DFT results

Q: What does r2SCAN+rVV10 give for the band of the Si-O stretch of OH bonded to Si (mixed with the motion of the slab's own bonds; the lower in wavenumber of 2 such; one mode per cell) at the reacting site before the step Hf-O-H* + SiMe3(NMe2) → Hf-O-SiMe3* + HNMe2 (earlier: HfCl4 binds at O-H and loses Cl as HCl, then H2O replaces the grafted group's Cl with OH, releasing HCl (three times)) on hydroxylated (101) face of α-cristobalite SiO2 with 4.9 OH nm⁻² present as single silanols (slab model with a cell area of 1.6 nm²)?
A: The ⟨d⟩ of the stretching bonds is 1.630 Å, the bond-parallel Cartesian force constant k∥ between the two bonded atoms is 26.3 eV/Å² and the relative weight of the specified vibration in the band is 76 %.

Task: estimate the ωB97M-V/C-PCM//B3LYP-D4 result for the aqueous-phase scission of the Si-O linkage by HF with H3O⁺ in the Si(CH3)F2-OSiH3 cluster representing a low-κ organosilicate dielectric (extra explicit H2O: 3, etchant: 1 mol/L, preassociated, mechanism: associative, path: alternative to lowest found) (remark: this method missed its lab check).
Answer: largest free energy barrier at 25 °C measured from the reactants or any preceding minimum 87.3 kJ mol⁻¹

Q: What does PBEsol ΔSCF on r2SCAN+rVV10 geometries give for a surface O atom (bonded to 4 La; 0.9 Å below the adsorbate-free surface's top heavy atom) beside reacted SiCl4 (split into Cl3Si (on La and O) and Cl (on La)) on clean h-La2O3(0001) surface (θ = 0.83 nm⁻²) (remark: its lab check passed, but had no case like this; the substrate's O line converged slowly; other products may be lower; a little less sure, as it converged slowly)?
A: The O 1s CLS relative to the substrate component is -0.21 eV.

Task: estimate the hybrid DFT (HSE06) result for a Pd-on-Sn substitution in cassiterite (SnO2) (charge +1, spin 1/2, about C2v symmetry, nucleus: Sn with 6 O at 2.02 to 2.27 Å, 2.27 Å from the atom with the most spin, mean of 2 alike) (remark: the isotropic part lacks core polarization).
Answer: isotropic component of the tin-119 hyperfine tensor 67.0 MHz and anisotropic part (A∥ − a)/2 of the ¹¹⁹Sn hyperfine interaction 4.18 MHz

Q: What does DFT (r2SCAN) give for a single O vacancy in the near-interface region of an amorphous SiO2/(-201)-oriented β-Ga2O3 structure (z = 1.3 Å into a-SiO2 (z = 0 at interface 2), bonding neighbors: 2 Si) (remark: one site in one model; a metastable level in HSE06; the same calculation in HSE06 missed its lab check)?
A: The thermodynamic transition level ε(+2/+1) relative to the β-Ga2O3 VBM is 2.84 eV and the thermodynamic transition level ε(+1/0) relative to the β-Ga2O3 VBM is 2.00 eV.

Task: estimate the hybrid DFT (HSE06) result for an Au-on-In substitution in c-In2O3 (at the In site with 6 O neighbors (average distance 2.18 Å), spin moment 1 μB in the +1 charge state and 0 μB in the 0 charge state, with the 0 charge state in a metastable structure) (remark: one charge is never the lowest (negative U); such barriers missed their lab check, and real ones can be far lower).
Answer: classical electron-capture energy barrier from the crossing of the configuration-coordinate curves, initial charge +1 0.01 eV and ΔEb for e⁻ capture (Marcus), initial charge state +1 0.00 eV

Q: What does r2SCAN on HSE06 geometries give for the complex formed by a Ge-on-Al substitution and an O-on-N substitution in wurtzite AlN (charge -1, spin 1/2, about C1 symmetry, nucleus: O with 3 Al at 1.77 to 1.84 Å, part of the defect, 2.59 Å from the atom with the most spin) (remark: this charge is never the stable one; in a test radical the isotropic part was over 25% off the all-electron value)?
A: The a_iso(¹⁷O) is 1.83 MHz and the electron–nuclear dipolar coupling constant T for ¹⁷O (A∥ = A_iso + 2T) is -3.60 MHz.

Q: What does HSE06-D3(BJ)//r2SCAN+rVV10 give for the ligand transfer Cl* + CF3COOH → CF3COO* + HCl, which hands CF3COO to a top Hf atom (originally bonded to 4 O and 3 Cl) on chlorinated monoclinic HfO2(-111) surface at a Cl coverage of 9.2 nm⁻² (in-plane supercell area: 1.31 nm2) (remark: not checked against measurements; a far lower form of the product probably exists; includes the strain of a crowded layer)?
A: The ΔE from separated reactants to adsorbed products, prior to desorption is -0.02 eV.

Q: What does DFT (r2SCAN) give for a Sb-on-Zn substitution in wurtzite ZnO [P6_3mc] (net magnetization 1 μB (q = +2), 0 μB (q = +1)) (remark: one charge is never the lowest (negative U); this method missed its lab check)?
A: The (1+/2+) level relative to the valence band maximum is 0.46 eV and the (1+/2+) level's depth below the conduction band minimum is 0.80 eV.

Task: estimate the r2SCAN+rVV10 result for one Se atom on freestanding h-BN monolayer with a Stone–Thrower–Wales defect (the relaxed defect's two sides differ, and one is called the upper, at its deepest site) (remark: bonds of the sheet break open; new bonds form within the sheet; a lower site may be missing; the atom heals the defect).
Answer: calculated band gap at Γ for a periodic sheet of 72 atoms 2.69 eV

Q: What does r2SCAN+rVV10 give for a single B adatom on monolayer WSe2 (remark: this method missed its lab check on barriers; the search for paths was incomplete; a lower site may have been missed; the adatom is metastable, as it's lower once it enters or rearranges the surface; it may sink or react before it hops; a saddle lies slightly off the traced path; a lower route may have been missed)?
A: The activation energy for adatom hopping along the easiest direction is 1.415 eV.

Q: What does transition-state theory with Eckart tunneling on r2SCAN-D4//ωB97X-D3(BJ) give for the vapor-phase ligand metathesis of ReF6 with BCl3 giving ReClF5 and BCl2F (remark: not checked against measurements; strong spin-orbit coupling is left out)?
A: The log10 k_HPL at 100 °C (k in cm³/molecule/s) is -26.4, the log10 k_HPL at 200 °C (k in cm³/molecule/s) is -23.9, the log10 k_HPL at 300 °C (k in cm³/molecule/s) is -22.2 and the log10 k_HPL at 400 °C (k in cm³/molecule/s) is -21.1.

Q: What does PBEsol on r2SCAN geometries give for W hopping between interstitial positions in NbB2 [P6/mmm] (remark: not checked against measurements; a lower path may be missing)?
A: The activation energy for migration within the (001) plane is 2.13 eV, the migration energy for three-dimensional diffusion is 2.64 eV, the transition-state solution energy of W, highest saddle, vs. elemental bulk W is 12.77 eV and the migration barrier for purely interstitial diffusion, without occupying a host lattice site is 1.20 eV.

Q: What does LAK on r2SCAN geometries give for an In atom (bonded to 5 O at 2.05 to 2.31 Å) in amorphous oxide with a metal composition of In:Ga:Zn = 5:1:6 (non-defective cell, melt-quench realization 5) (remark: such values missed their lab check, which had only other elements; a learned potential made the glass)?
A: The indium-115 quadrupolar coupling C_Q is -230 MHz.

Q: What does hybrid DFT (HSE06) give for a Nb-on-Pb substitution in orthorhombic ZrPbO3 (4h Wyckoff site, 8 O neighbours, mean distance 2.73 Å) (remark: less sure for a partly filled d or f shell; an unsure finite-size correction; the host's gap is unsure)?
A: The (5-/1+) level relative to the valence band maximum is 3.54 eV and the (5-/1+) level's depth below the conduction band minimum is 0.39 eV.

Task: estimate the r2SCAN with HSE06 band edges result for a Pt-on-B substitution in Al7BN8 [Cm] (atomically ordered alloy) (remark: a charge may not be stable).
Answer: most positive stable charge state 3 e